Simulation summary

SrAu2GeSe2S2 (C2); r²SCAN+rVV10; ΔE(VB1–VB2): 0.94 eV
RbNpS3 (Pm-3m), 237Np Mössbauer spectrum; r²SCAN+rVV10; Np isomer shift relative to NpAl2: -20 mm/s
Tl2PuTa3O12 (R-3m, No. 166); r2SCAN meta-GGA; electron density-of-states effective mass: 1.6 m_e; effective DOS N_c (T = 300 K): 5.1e+19 per cm³; gap to the next-higher conduction band in the same spin channel: 0.15 eV; effective hole mass: 2.4 m_e; valence-band density-of-states effective mass: 4.4 m_e; N_v at 300 K: 2.3e+20 per cm³
HfZrTiNi2Pd2As4 (Pm); r2SCAN meta-GGA; V_zz at the Hf nucleus: 10.4 ×10²¹ V/m²; EFG asymmetry parameter η at the Hf site: 0.85; magnitude of the Hf quadrupole coupling constant: 847 MHz; highest Hf NQR frequency: 167 MHz; V_zz at the Zr nucleus: -2.23 ×10²¹ V/m²; EFG asymmetry parameter η at the Zr site: 0.33
MgMnPa2O8 (C2); r²SCAN shifted to the HSE06 gap; long-wavelength limit of the optical refractive index n_∞: 2.35; ion-clamped dielectric constant: 5.50; refractive index at 589 nm: 2.47; Δn(λ → ∞): 0.102; refractive-index anisotropy at 589 nm: 0.108; reciprocal dispersive power: 14
Ti2MoSn (P4/mmm, No. 123); r2SCAN meta-GGA; average interband ε₂ between 800 and 2500 nm: 33
SnTe2Se6 (C2/m, No. 12); r²SCAN+rVV10 shifted to the HSE06 gap; principal refractive index at 589 nm (axis inclined 24° to c): 4.17; real part of the refractive index for E ∥ b at 589 nm: 4.99; refractive index at 589 nm in a direction 36° from the a axis: 5.12
SrNb4O6 (P4/mmm, No. 123); r2SCAN meta-GGA; Bader volume averaged over Sr sites: 17.1 Å³; Bader volume averaged over Nb sites: 12.4 Å³; Bader volume averaged over O sites: 12.4 Å³
V2Pd8Au (C2/m); r2SCAN meta-GGA; V 3d PDOS per atom integrated over occupied states: 3.7; band center ε_3d − E_F of occupied V states: -2.08 eV; Pd 4d PDOS per atom integrated over occupied states: 9.3; band center ε_4d − E_F of occupied Pd states: -2.95 eV; Au 5d PDOS per atom integrated over occupied states: 9.7; band center ε_5d − E_F of occupied Au states: -4.27 eV
AgPdAsO6 (P-31c, No. 163); r2SCAN meta-GGA; shortest As–O distance: 1.84 angstrom; shortest Pd–O distance: 1.97 angstrom; shortest Ag–O distance: 2.22 angstrom
Co2Zn (I4/mmm, No. 139); r2SCAN meta-GGA; electronic density of states at the Fermi level N(E_F): 0.80 per eV per atom
LaPt2Ga5 (Immm, No. 71); r2SCAN meta-GGA; interband imaginary permittivity ε″ at 3 eV: 15; interband imaginary permittivity ε″ at 5 eV: 7.5
Ti4Pd15Au (P4/mmm); r2SCAN meta-GGA; V/N: 15 A^3/atom
Cu(SO2)2(PF6)2 (Fdd2); r2SCAN meta-GGA; local magnetic moment on Cu: 0.75 μB
ordered K1.5Li0.5NpS3 (C2/m, No. 12); HSE06 hybrid DFT; theoretical smallest valence-to-conduction band separation at the same k-point: 2.54 eV
Ba2AuPaS5 (Cmc2_1, No. 36); r²SCAN+rVV10; Ba 5p PDOS per atom integrated over occupied states: 6.0; occupied Ba 5p band centre relative to the VBM: -12.81 eV; Au 5d PDOS per atom integrated over occupied states: 9.6; occupied Au 5d band centre relative to the VBM: -3.67 eV; Pa 6d PDOS per atom integrated over occupied states: 2.8; Pa 5f PDOS per atom integrated over occupied states: 1.7
Sc4PdAu2Ga (R-3m, No. 166); r2SCAN meta-GGA; shear modulus of elasticity: 40.0 GPa; elastic modulus: 107 GPa; Poisson ratio (ν): 0.34; crystal density: 8.24 g/cc; bulk modulus −V(∂P/∂V): 109 GPa; universal anisotropy index A^U: 0.70
C14H20CoN8O8 (P-1, No. 2); r²SCAN+rVV10; Bader volume averaged over Co sites: 9.2 Å³; Bader volume averaged over C sites: 9.6 Å³; Bader volume averaged over O sites: 16.7 Å³; Bader volume averaged over N sites: 13.4 Å³; Bader volume averaged over H sites: 3.7 Å³
MgNi3Rh3P4 (P-6m2, No. 187); r2SCAN meta-GGA; compression modulus: 203 GPa
PdVO4 (I4_1md, No. 109); r2SCAN meta-GGA; ⟨q_Bader⟩(Pd): 1.55 e; ⟨q_Bader⟩(V): 2.25 e; ⟨q_Bader⟩(O): -0.95 e
TaTe3 (Cmcm, No. 63); r²SCAN+rVV10; interband imaginary permittivity ε″ at 3 eV: 15; interband imaginary permittivity ε″ at 5 eV: 11
PdTaF6 (C2/m); HSE06 hybrid DFT; theoretical E_g: 3.4 eV
RbTl2VBr6 (R-3, No. 148); r²SCAN+U+rVV10; m_h (∥ ab): 3.6 m_e; hole eff. mass (c direction): 13 m_e
NbNi9Si2 (P4/mmm); r2SCAN meta-GGA; optical reflectivity R at 450 nm: 58 %; optical reflectivity R at 550 nm: 62 %; optical reflectivity R at 633 nm: 63 %; optical reflectivity R at 650 nm: 64 %